Computed values

- MgRh3 (space group Imm2): r2SCAN meta-GGA hyperbolic bandwidth 0.00 eV, mean ε2 over 800–2500 nm (interband only, no Drude term) 65